Simulation summary

HZO (Pc), substitutional Mn impurity at the Hf site, chemically ordered alloy, most stable configuration at every charge state by HSE06 (remark: the supercell may bias an open shell's anisotropy; not checked against measurements) → hydrostatic strain-induced shift in formation energy for charge state q = -2 at ΔV/V = -1.5%, with E$_{F}$ at the valence band maximum 96 meV, hydrostatic strain-induced shift in formation energy for charge state q = -2 at ΔV/V = +1.5%, with E$_{F}$ at the valence band maximum -92 meV, strain-induced shift in formation energy under -2% in-plane biaxial strain on (001), q = -2, E$_{F}$ = E$_{VBM}$ 82 meV, strain-induced shift in formation energy under +2% in-plane biaxial strain on (001), q = -2, E$_{F}$ = E$_{VBM}$ -124 meV, ΔE^f (q = -2, E$_{F}$ = E$_{v}$, σ ∥ [100], ε = -1%) -28 meV, ΔE^f (q = -2, E$_{F}$ = E$_{v}$, σ ∥ [100], ε = +1%) 20 meV
alpha-Al2O3 (R-3c), P on O's site, in its lowest form at each charge by HSE06 (remark: not checked against measurements) → hydrostatic strain-induced shift in formation energy for charge state q = -1 at ΔV/V = -1.5%, with E$_{F}$ at the valence band maximum 472 meV, hydrostatic strain-induced shift in formation energy for charge state q = -1 at ΔV/V = +1.5%, with E$_{F}$ at the valence band maximum -465 meV, strain-induced shift in formation energy under -2% in-plane biaxial strain on (001), q = -1, E$_{F}$ = E$_{VBM}$ 974 meV, strain-induced shift in formation energy under +2% in-plane biaxial strain on (001), q = -1, E$_{F}$ = E$_{VBM}$ -1180 meV, change in defect formation energy at -1% strain under uniaxial stress along [100] for charge state -1, most favorable orientation, Fermi level at the VBM 147 meV, change in defect formation energy at +1% strain under uniaxial stress along [100] for charge state -1, most favorable orientation, Fermi level at the VBM -222 meV
L12 scandium trialuminide, Sc antisite on the Al site by PBEsol (remark: not checked against measurements) → ΔE^f (hydrostatic, ΔV/V$_{0}$ = -1.5%) 96 meV, ΔE^f (hydrostatic, ΔV/V$_{0}$ = +1.5%) -94 meV, strain-induced change in formation energy for the most favourable defect orientation, (001) biaxial strain of -2% 162 meV, strain-induced change in formation energy for the most favourable defect orientation, (001) biaxial strain of +2% -219 meV, strain-induced shift in formation energy for the lowest-energy defect orientation, uniaxial stress along [100], -1% strain 34 meV, strain-induced shift in formation energy for the lowest-energy defect orientation, uniaxial stress along [100], +1% strain -52 meV
HfO2 (Pca21), Mg on Hf's site next to N on O's site, in its lowest form at each charge by HSE06 (remark: the supercell may bias an open shell's anisotropy; not checked against measurements) → hydrostatic strain-induced shift in formation energy for charge state q = +2 at ΔV/V = -1.5%, with E$_{F}$ at the valence band maximum 68 meV, hydrostatic strain-induced shift in formation energy for charge state q = +2 at ΔV/V = +1.5%, with E$_{F}$ at the valence band maximum -88 meV, strain-induced shift in formation energy under -2% in-plane biaxial strain on (001), q = +2, E$_{F}$ = E$_{VBM}$ 96 meV, strain-induced shift in formation energy under +2% in-plane biaxial strain on (001), q = +2, E$_{F}$ = E$_{VBM}$ -176 meV, ΔE^f (q = +2, E$_{F}$ = E$_{v}$, σ ∥ [100], ε = -1%) 13 meV, ΔE^f (q = +2, E$_{F}$ = E$_{v}$, σ ∥ [100], ε = +1%) -18 meV
α-quartz silica, substitutional Al impurity at the Si site, global-minimum configuration found for each charge state by HSE06 (remark: the supercell may bias an open shell's anisotropy; not checked against measurements) → hydrostatic strain-induced shift in formation energy for charge state q = +1 at ΔV/V = -1.5%, with E$_{F}$ at the valence band maximum 29 meV, hydrostatic strain-induced shift in formation energy for charge state q = +1 at ΔV/V = +1.5%, with E$_{F}$ at the valence band maximum -27 meV, strain-induced shift in formation energy under -2% in-plane biaxial strain on (001), q = +1, E$_{F}$ = E$_{VBM}$ 26 meV, strain-induced shift in formation energy under +2% in-plane biaxial strain on (001), q = +1, E$_{F}$ = E$_{VBM}$ -100 meV, change in defect formation energy at -1% strain under uniaxial stress along [100] for charge state +1, most favorable orientation, Fermi level at the VBM -9 meV, change in defect formation energy at +1% strain under uniaxial stress along [100] for charge state +1, most favorable orientation, Fermi level at the VBM -24 meV
cubic diamond (carbon), Ag on a lattice site, global-minimum configuration found for each charge state by HSE06 → hydrostatic strain-induced shift in formation energy for charge state q = 0 at ΔV/V = -1.5% 610 meV, hydrostatic strain-induced shift in formation energy for charge state q = 0 at ΔV/V = +1.5% -595 meV, formation energy relative to the unstrained crystal at -2% biaxial strain in the (001) plane, most stable orientation, defect charge 0 1428 meV, formation energy relative to the unstrained crystal at +2% biaxial strain in the (001) plane, most stable orientation, defect charge 0 -1396 meV, formation energy at -1% strain under [110] uniaxial stress relative to the unstrained crystal, charge state 0, energetically most favourable orientation 348 meV, formation energy at +1% strain under [110] uniaxial stress relative to the unstrained crystal, charge state 0, energetically most favourable orientation -350 meV
cubic indium phosphide (F$\bar{4}$3m), substitutional Cu impurity at the In site, global-minimum configuration found for each charge state by HSE06 → hydrostatic strain-induced shift in formation energy for charge state q = 0 at ΔV/V = -1.5% -110 meV, hydrostatic strain-induced shift in formation energy for charge state q = 0 at ΔV/V = +1.5% 102 meV, formation energy relative to the unstrained crystal at -2% biaxial strain in the (001) plane, most stable orientation, defect charge 0 -276 meV, formation energy relative to the unstrained crystal at +2% biaxial strain in the (001) plane, most stable orientation, defect charge 0 59 meV, formation energy at -1% strain under [110] uniaxial stress relative to the unstrained crystal, charge state 0, energetically most favourable orientation -61 meV, formation energy at +1% strain under [110] uniaxial stress relative to the unstrained crystal, charge state 0, energetically most favourable orientation -11 meV
baddeleyite (zirconia), substitutional F impurity at the O site, global-minimum configuration found for each charge state by HSE06 (remark: not checked against measurements) → hydrostatic strain-induced shift in formation energy for charge state q = +1 at ΔV/V = -1.5%, with E$_{F}$ at the valence band maximum 1 meV, hydrostatic strain-induced shift in formation energy for charge state q = +1 at ΔV/V = +1.5%, with E$_{F}$ at the valence band maximum -18 meV, strain-induced shift in formation energy under -2% in-plane biaxial strain on (001), q = +1, E$_{F}$ = E$_{VBM}$ -92 meV, strain-induced shift in formation energy under +2% in-plane biaxial strain on (001), q = +1, E$_{F}$ = E$_{VBM}$ 11 meV, ΔE^f (q = +1, E$_{F}$ = E$_{v}$, σ ∥ [100], ε = -1%) -26 meV, ΔE^f (q = +1, E$_{F}$ = E$_{v}$, σ ∥ [100], ε = +1%) 22 meV
beta-silicon nitride, Si antisite on the N site, global-minimum configuration found for each charge state by HSE06 (remark: the supercell may bias an open shell's anisotropy; not checked against measurements) → hydrostatic strain-induced shift in formation energy for charge state q = +2 at ΔV/V = -1.5%, with E$_{F}$ at the valence band maximum 354 meV, hydrostatic strain-induced shift in formation energy for charge state q = +2 at ΔV/V = +1.5%, with E$_{F}$ at the valence band maximum -352 meV, strain-induced shift in formation energy under -2% in-plane biaxial strain on (001), q = +2, E$_{F}$ = E$_{VBM}$ 1213 meV, strain-induced shift in formation energy under +2% in-plane biaxial strain on (001), q = +2, E$_{F}$ = E$_{VBM}$ -1296 meV, change in defect formation energy at -1% strain under uniaxial stress along [100] for charge state +2, most favorable orientation, Fermi level at the VBM 132 meV, change in defect formation energy at +1% strain under uniaxial stress along [100] for charge state +2, most favorable orientation, Fermi level at the VBM -232 meV
zinc-blende gallium phosphide, interstitial H atom adjacent to a substitutional Mg impurity at the Ga site, global-minimum configuration found for each charge state by HSE06 (remark: not checked against measurements) → hydrostatic strain-induced shift in formation energy for charge state q = 0 at ΔV/V = -1.5% 127 meV, hydrostatic strain-induced shift in formation energy for charge state q = 0 at ΔV/V = +1.5% -125 meV, formation energy at +1% strain under [110] uniaxial stress relative to the unstrained crystal, charge state 0, energetically most favourable orientation -50 meV
beta-silicon carbide, interstitial H atom adjacent to a substitutional N impurity at the C site, global-minimum configuration found for each charge state by HSE06 (remark: the pair may not be bound; not checked against measurements) → hydrostatic strain-induced shift in formation energy for charge state q = +2 at ΔV/V = -1.5%, with E$_{F}$ at the valence band maximum -12 meV, hydrostatic strain-induced shift in formation energy for charge state q = +2 at ΔV/V = +1.5%, with E$_{F}$ at the valence band maximum 10 meV, strain-induced change in formation energy of the defect in charge state +2 with the Fermi level at the valence band maximum, most favourable orientation, (001) biaxial strain of -2% 113 meV, strain-induced change in formation energy of the defect in charge state +2 with the Fermi level at the valence band maximum, most favourable orientation, (001) biaxial strain of +2% 255 meV, change in defect formation energy at -1% strain under uniaxial stress along [110] for charge state +2, most favorable orientation, Fermi level at the VBM 109 meV, change in defect formation energy at +1% strain under uniaxial stress along [110] for charge state +2, most favorable orientation, Fermi level at the VBM 50 meV
diamond cubic silicon (Fd$\bar{3}$m), Pd on a lattice site, global-minimum configuration found for each charge state by HSE06 (remark: the spin is unsure) → hydrostatic strain-induced shift in formation energy for charge state q = 0 at ΔV/V = -1.5% -23 meV, hydrostatic strain-induced shift in formation energy for charge state q = 0 at ΔV/V = +1.5% 18 meV, formation energy relative to the unstrained crystal at -2% biaxial strain in the (001) plane, most stable orientation, defect charge 0 -418 meV, formation energy relative to the unstrained crystal at +2% biaxial strain in the (001) plane, most stable orientation, defect charge 0 -147 meV, formation energy at -1% strain under [110] uniaxial stress relative to the unstrained crystal, charge state 0, energetically most favourable orientation -92 meV, formation energy at +1% strain under [110] uniaxial stress relative to the unstrained crystal, charge state 0, energetically most favourable orientation -88 meV
fcc aluminum, Ta on a lattice site by PBEsol (remark: this method missed its lab check) → ΔE^f (hydrostatic, ΔV/V$_{0}$ = -1.5%) 0 meV, ΔE^f (hydrostatic, ΔV/V$_{0}$ = +1.5%) 4 meV, strain-induced change in formation energy, (111) biaxial strain of -2% 4 meV, strain-induced change in formation energy, (111) biaxial strain of +2% 23 meV, formation energy change ΔE$_{form}$ (uniaxial stress ∥ [100], -1% strain) -2 meV, formation energy change ΔE$_{form}$ (uniaxial stress ∥ [100], +1% strain) -2 meV
cubic yttrium oxide, substitutional Sn impurity at the Y site, global-minimum configuration found for each charge state by HSE06 (remark: not checked against measurements) → hydrostatic strain-induced shift in formation energy for charge state q = +1 at ΔV/V = -1.5%, with E$_{F}$ at the valence band maximum -114 meV, hydrostatic strain-induced shift in formation energy for charge state q = +1 at ΔV/V = +1.5%, with E$_{F}$ at the valence band maximum 109 meV, strain-induced change in formation energy of the defect in charge state +1 with the Fermi level at the valence band maximum, most favourable orientation, (001) biaxial strain of -2% -122 meV, strain-induced change in formation energy of the defect in charge state +1 with the Fermi level at the valence band maximum, most favourable orientation, (001) biaxial strain of +2% 205 meV, change in defect formation energy at -1% strain under uniaxial stress along [110] for charge state +1, most favorable orientation, Fermi level at the VBM -35 meV, change in defect formation energy at +1% strain under uniaxial stress along [110] for charge state +1, most favorable orientation, Fermi level at the VBM 28 meV
C54 TiSi2 (Fddd), Ti on Si's site by PBEsol (remark: not checked against measurements) → ΔE^f (hydrostatic, ΔV/V$_{0}$ = -1.5%) 71 meV, ΔE^f (hydrostatic, ΔV/V$_{0}$ = +1.5%) -70 meV, strain-induced change in formation energy, (001) biaxial strain of -2% 22 meV, strain-induced change in formation energy, (001) biaxial strain of +2% -57 meV, formation energy change ΔE$_{form}$ (uniaxial stress ∥ [100], -1% strain) 17 meV, formation energy change ΔE$_{form}$ (uniaxial stress ∥ [100], +1% strain) -23 meV
zinc-blende gallium arsenide (F$\bar{4}$3m), interstitial W atom, global-minimum configuration found for each charge state by HSE06 → hydrostatic strain-induced shift in formation energy for charge state q = 0 at ΔV/V = -1.5% 44 meV, hydrostatic strain-induced shift in formation energy for charge state q = 0 at ΔV/V = +1.5% -40 meV, formation energy relative to the unstrained crystal at -2% biaxial strain in the (001) plane, most stable orientation, defect charge 0 75 meV, formation energy relative to the unstrained crystal at +2% biaxial strain in the (001) plane, most stable orientation, defect charge 0 -56 meV, formation energy at -1% strain under [110] uniaxial stress relative to the unstrained crystal, charge state 0, energetically most favourable orientation 13 meV, formation energy at +1% strain under [110] uniaxial stress relative to the unstrained crystal, charge state 0, energetically most favourable orientation -18 meV
w-aluminum nitride, vacant N site adjacent to a substitutional Ga impurity at the Al site, global-minimum configuration found for each charge state by HSE06 (remark: not checked against measurements) → hydrostatic strain-induced shift in formation energy for charge state q = +1 at ΔV/V = -1.5%, with E$_{F}$ at the valence band maximum 12 meV, hydrostatic strain-induced shift in formation energy for charge state q = +1 at ΔV/V = +1.5%, with E$_{F}$ at the valence band maximum -21 meV, strain-induced shift in formation energy under -2% in-plane biaxial strain on (001), q = +1, E$_{F}$ = E$_{VBM}$ -213 meV, strain-induced shift in formation energy under +2% in-plane biaxial strain on (001), q = +1, E$_{F}$ = E$_{VBM}$ 144 meV, change in defect formation energy at -1% strain under uniaxial stress along [100] for charge state +1, most favorable orientation, Fermi level at the VBM -45 meV, change in defect formation energy at +1% strain under uniaxial stress along [100] for charge state +1, most favorable orientation, Fermi level at the VBM 19 meV
cubic indium oxide, substitutional Br impurity at the O site, global-minimum configuration found for each charge state by HSE06 (remark: the supercell may bias an open shell's anisotropy; not checked against measurements) → hydrostatic strain-induced shift in formation energy for charge state q = +2 at ΔV/V = -1.5%, with E$_{F}$ at the valence band maximum 284 meV, hydrostatic strain-induced shift in formation energy for charge state q = +2 at ΔV/V = +1.5%, with E$_{F}$ at the valence band maximum -281 meV, strain-induced change in formation energy of the defect in charge state +2 with the Fermi level at the valence band maximum, most favourable orientation, (001) biaxial strain of -2% 263 meV, strain-induced change in formation energy of the defect in charge state +2 with the Fermi level at the valence band maximum, most favourable orientation, (001) biaxial strain of +2% -429 meV, change in defect formation energy at -1% strain under uniaxial stress along [110] for charge state +2, most favorable orientation, Fermi level at the VBM 37 meV, change in defect formation energy at +1% strain under uniaxial stress along [110] for charge state +2, most favorable orientation, Fermi level at the VBM -116 meV
disilicon dinitride oxide (Cmc2$_{1}$), N antisite on the O site, global-minimum configuration found for each charge state by HSE06 (remark: not checked against measurements) → hydrostatic strain-induced shift in formation energy for charge state q = -1 at ΔV/V = -1.5%, with E$_{F}$ at the valence band maximum 58 meV, hydrostatic strain-induced shift in formation energy for charge state q = -1 at ΔV/V = +1.5%, with E$_{F}$ at the valence band maximum -52 meV, strain-induced shift in formation energy under -2% in-plane biaxial strain on (001), q = -1, E$_{F}$ = E$_{VBM}$ 226 meV, strain-induced shift in formation energy under +2% in-plane biaxial strain on (001), q = -1, E$_{F}$ = E$_{VBM}$ -184 meV, ΔE^f (q = -1, E$_{F}$ = E$_{v}$, σ ∥ [100], ε = -1%) 90 meV, ΔE^f (q = -1, E$_{F}$ = E$_{v}$, σ ∥ [100], ε = +1%) -92 meV
zirconium silicate (I4$_{1}$/amd), substitutional N impurity at the O site, global-minimum configuration found for each charge state by HSE06 (remark: not checked against measurements) → hydrostatic strain-induced shift in formation energy for charge state q = -1 at ΔV/V = -1.5%, with E$_{F}$ at the valence band maximum 71 meV, hydrostatic strain-induced shift in formation energy for charge state q = -1 at ΔV/V = +1.5%, with E$_{F}$ at the valence band maximum -73 meV, strain-induced shift in formation energy under -2% in-plane biaxial strain on (001), q = -1, E$_{F}$ = E$_{VBM}$ 93 meV, strain-induced shift in formation energy under +2% in-plane biaxial strain on (001), q = -1, E$_{F}$ = E$_{VBM}$ -100 meV, change in defect formation energy at -1% strain under uniaxial stress along [100] for charge state -1, most favorable orientation, Fermi level at the VBM 20 meV, change in defect formation energy at +1% strain under uniaxial stress along [100] for charge state -1, most favorable orientation, Fermi level at the VBM -24 meV
wurtzite GaN (P63mc), interstitial H next to interstitial N, in its lowest form at each charge by HSE06 (remark: the pair may not be bound; not checked against measurements) → hydrostatic strain-induced shift in formation energy for charge state q = +2 at ΔV/V = -1.5%, with E$_{F}$ at the valence band maximum 299 meV, hydrostatic strain-induced shift in formation energy for charge state q = +2 at ΔV/V = +1.5%, with E$_{F}$ at the valence band maximum -292 meV, strain-induced shift in formation energy under +2% in-plane biaxial strain on (001), q = +2, E$_{F}$ = E$_{VBM}$ -536 meV, change in defect formation energy at +1% strain under uniaxial stress along [100] for charge state +2, most favorable orientation, Fermi level at the VBM -123 meV
B3 aluminum arsenide, interstitial H atom adjacent to a substitutional C impurity at the As site, global-minimum configuration found for each charge state by HSE06 (remark: not checked against measurements) → hydrostatic strain-induced shift in formation energy for charge state q = -2 at ΔV/V = -1.5%, with E$_{F}$ at the valence band maximum -185 meV, hydrostatic strain-induced shift in formation energy for charge state q = -2 at ΔV/V = +1.5%, with E$_{F}$ at the valence band maximum 176 meV, strain-induced change in formation energy of the defect in charge state -2 with the Fermi level at the valence band maximum, most favourable orientation, (001) biaxial strain of -2% -422 meV, strain-induced change in formation energy of the defect in charge state -2 with the Fermi level at the valence band maximum, most favourable orientation, (001) biaxial strain of +2% -37 meV, change in defect formation energy at -1% strain under uniaxial stress along [110] for charge state -2, most favorable orientation, Fermi level at the VBM -189 meV, change in defect formation energy at +1% strain under uniaxial stress along [110] for charge state -2, most favorable orientation, Fermi level at the VBM -12 meV
B2 RuAl (Pm-3m), Be on Al's site by PBEsol (remark: not checked against measurements) → ΔE^f (hydrostatic, ΔV/V$_{0}$ = -1.5%) -97 meV, ΔE^f (hydrostatic, ΔV/V$_{0}$ = +1.5%) 92 meV, strain-induced change in formation energy, (001) biaxial strain of -2% -151 meV, strain-induced change in formation energy, (001) biaxial strain of +2% 114 meV, formation energy change ΔE$_{form}$ (uniaxial stress ∥ [100], -1% strain) -24 meV, formation energy change ΔE$_{form}$ (uniaxial stress ∥ [100], +1% strain) 21 meV
nickel disilicide (Fm$\bar{3}$m), substitutional Y impurity at the Ni site by PBEsol (remark: not checked against measurements) → ΔE^f (hydrostatic, ΔV/V$_{0}$ = -1.5%) 309 meV, ΔE^f (hydrostatic, ΔV/V$_{0}$ = +1.5%) -308 meV, strain-induced change in formation energy, (001) biaxial strain of -2% 320 meV, strain-induced change in formation energy, (001) biaxial strain of +2% -145 meV, formation energy change ΔE$_{form}$ (uniaxial stress ∥ [100], -1% strain) 45 meV, formation energy change ΔE$_{form}$ (uniaxial stress ∥ [100], +1% strain) -25 meV